crystal; space group; case; functional; remark; result
SnSi4Ge5; Cm; neutral Ge-site vacancy (site 5 of 5), supercell of 30 atoms; GFN1-xTB (tight binding); -; computed E_LUMO − E_HOMO 0.000 eV
Sr2GaSbO6; P4/mbm; neutral Ga-site vacancy, supercell of 40 atoms; r2SCAN; -; computed E_LUMO − E_HOMO 0.000 eV
In4Al2As3Sb3; P3m1; neutral antisite Sb on the In sublattice (site 1 of 4), supercell of 36 atoms; PBEsol; -; computed E_LUMO − E_HOMO 0.000 eV
Sn2GeSi5; Cmm2; neutral antisite Ge on the Sn sublattice, supercell of 32 atoms; PBEsol; -; computed E_LUMO − E_HOMO 0.163 eV
GeSi7; R3m; Ga substituting for Si (site 1 of 7), 1 in 28; PBEsol; -; computed E_LUMO − E_HOMO 0.000 eV
Cd3HgZn2Se6; P3m1; neutral Se-site vacancy (site 3 of 6), supercell of 36 atoms; HSE06@PBE; -; computed E_LUMO − E_HOMO 0.807 eV
Si4Ge3Sn; Cm; -; PBE; -; computed E_LUMO − E_HOMO 0.082 eV
Cd2STe; R3m; neutral Cd vacancy (next to 1 S and 3 Te), 28-atom cell; PBEsol; -; computed E_LUMO − E_HOMO 0.000 eV
RbZn4As3; P4/mmm; Sr on the Rb site, site fraction 1/4; TPSS; -; computed E_LUMO − E_HOMO 0.000 eV
In5GaN6; Pmm2; O substituting for N (site 2 of 4), 1 in 12; PBE; -; computed E_LUMO − E_HOMO 0.000 eV
Sb6Se4Te5; P1; -; HSE06@PBE; doubtful: the step to a band edge, which was taken from another method's bands, may not hold here; computed E_LUMO − E_HOMO 0.070 eV
PbZnSSe; P3m1; Al on the Pb site (3-fold site), 25% Al doping; PBE+D3; -; computed E_LUMO − E_HOMO 0.000 eV
InGaN2; P-4m2; Ge substituting for Ga, under -2% of biaxial strain in the (001) plane, 1 in 8; PBE; -; computed E_LUMO − E_HOMO 0.000 eV
Pb2Bi2Te5; P-3m1; Ga on the Pb site, 25% Ga doping; r2SCAN; -; computed E_LUMO − E_HOMO 0.000 eV
beta-InSe; P63/mmc; Sb substituting for Se, 1 in 16; PBEsol+D3(BJ); doubtful: the moment doesn't fit the electron count, so bands are partly filled on this k-mesh; computed E_LUMO − E_HOMO 0.000 eV
skutterudite cobalt triantimonide; -; -; PBE; -; computed E_LUMO − E_HOMO 0.140 eV
NbFeSb; F-43m; neutral Sb vacancy, 24-atom cell; WC; -; computed E_LUMO − E_HOMO 0.000 eV
C2Si; P3m1; Ga on the C site (site 4 of 4), 25% Ga doping; SCAN; -; computed E_LUMO − E_HOMO 0.000 eV
Sb3GaSe4Te2; -; two-dimensional structure; PBEsol+D3(BJ); -; computed E_LUMO − E_HOMO 0.141 eV
MnNiZn2Te4; Pmm2; P on the Te site (next to 2 Mn and 2 Zn), biaxial ε∥ = +2% on (001) ≡ {001}_tet, 25% P; r²SCANh; doubtful: the moment doesn't fit the electron count, so bands are partly filled on this k-mesh; "computed E_LUMO − E_HOMO 0.000 eV; M_tot per cell 4.667 Bohr magnetons; maximum local spin moment 4.101 Bohr magnetons"
niobium phosphide; I41md; Ti on the Nb site, site fraction 1/18; PBE; -; computed E_LUMO − E_HOMO 0.000 eV
ScAlSb2; R3m; neutral Al-site vacancy, supercell of 28 atoms; HSEsol; -; "computed E_LUMO − E_HOMO 0.594 eV; M_tot per cell 1 Bohr magnetons; maximum local spin moment 0.100 Bohr magnetons"
Mo3InTe3; P63/m; Se substituting for Te, 8.33% Se; PBE; -; computed E_LUMO − E_HOMO 0.000 eV
Ge9Si; Cm; neutral antisite Si on the Ge sublattice (site 5 of 9), supercell of 30 atoms; GFN1-xTB (tight binding); -; computed E_LUMO − E_HOMO 0.131 eV
ZrSnS4; P3m1; N on the S site (site 3 of 8), site fraction 1/24; HSE06@PBE; -; "computed E_LUMO − E_HOMO 1.230 eV; maximum local spin moment 0.265 Bohr magnetons"
SiGe; Imm2; under -1% of biaxial strain in the (001) plane ({100} on the underlying tetragonal axes); PBE; -; computed E_LUMO − E_HOMO 0.000 eV
Ge2BiSb3Te8; Pm; neutral Sb-site vacancy (next to 3 Sb and 3 Te), supercell of 28 atoms; PBEsol; -; computed E_LUMO − E_HOMO 0.000 eV
ZrSiC2; P3m1; vanadium on the Zr site (site 3 of 3), 16.7% V doping; HSEsol; doubtful: the step to a band edge, which was taken from another method's bands, may not hold here; computed E_LUMO − E_HOMO 0.000 eV
Ga6As5Sb; P1; neutral Cu interstitial defect, supercell of 24 atoms; PBE; -; computed E_LUMO − E_HOMO 0.000 eV
SnGeSSe3; P3m1; -; PBE+D3; -; computed E_LUMO − E_HOMO 0.150 eV
InGa2Al2As5; Cm; neutral As-site vacancy (next to 4 Ga), supercell of 30 atoms; rev-vdW-DF2; -; computed E_LUMO − E_HOMO 0.000 eV
Sc5AlN6; P2/m; -; PBEsol; -; computed E_LUMO − E_HOMO 0.051 eV